First-principles data

Q: What does HSE06 give for the (100) surface of MgAg2SiS4 (space group I-42m) (5.5 Å film)?
A: The E<sub>vac</sub> − E<sub>VBM</sub> is 6.50 eV.

Task: estimate the PBEsol result for a (010) slab of niobium copper telluride NbCuTe<sub>2</sub> (space group P2<sub>1</sub>/m) (5.7 Å thick).
Answer: E<sub>vac</sub> − E<sub>VBM</sub> 4.52 eV

Task: estimate the HSE06+D3(BJ) result for a sheet of CuRuBr6 (space group C2/m) (2 layers) (remark: doubtful: this k-mesh is coarse for a metal).
Answer: E<sub>vac</sub> − E<sub>VBM</sub> 6.95 eV

Q: What does rMS-RPBEl give for a nanosheet of HfTiS<sub>2</sub>Se<sub>2</sub> (space group Pm) (3-layer slab)?
A: The E<sub>vac</sub> − E<sub>VBM</sub> is 5.51 eV.

Q: What does r2SCAN give for sodium azide(10-10) surface (space group R-3m) (6.3 Å thick)?
A: The E<sub>vac</sub> − E<sub>VBM</sub> is 5.31 eV.

Task: estimate the HISS result for MgCd<sub>3</sub>STe<sub>3</sub>(11-20) surface (space group R3m) (4.5 Å thick).
Answer: E<sub>vac</sub> − E<sub>VBM</sub> 6.48 eV

Task: estimate the HSE12 result for ordered Mg<sub>0.5</sub>Zn<sub>0.5</sub>O(100) surface (space group Pmma) (10.6 Å thick).
Answer: E<sub>vac</sub> − E<sub>VBM</sub> 6.35 eV

Task: estimate the r2SCAN result for the N<sub>S</sub> defect in a sheet of ordered GaSe<sub>0.5</sub>S<sub>0.5</sub> (1 in every 8 substituted).
Answer: E<sub>vac</sub> − E<sub>VBM</sub> 5.99 eV

Q: What does LDA give for a (100) film of K2CdSiTe4 (about 13 Å thick (on the ordered crystal's own axes), with S for the outermost Te)?
A: The E<sub>vac</sub> − E<sub>VBM</sub> is 5.15 eV.

Task: estimate the r2SCAN result for a (001) slab of strontium gold phosphide SrAuP (space group P2<sub>1</sub>3) (9.8 Å thick).
Answer: E<sub>vac</sub> − E<sub>VBM</sub> 3.77 eV

Q: What does HISS give for a nanosheet of ScTeI (space group Pmmn) (3-layer slab)?
A: The E<sub>vac</sub> − E<sub>VBM</sub> is 5.92 eV.

Task: estimate the HSE06 result for the Sc<sub>Np</sub> defect in a sheet of NpSeO<sub>5</sub> (1 in every 4 substituted).
Answer: E<sub>vac</sub> − E<sub>VBM</sub> 8.57 eV